With DFT-r2SCAN, we obtain for cesium strontium fluoride in R3c (in the unit cell of CsBaF₃) (remark: without LO-TO splitting) an ω_max(Γ) of 349 1/cm. Calculations on Zn₂FeMnY₄C₂ in I4/mmm with HSEsol yield a computed energy band gap of 0.00 eV.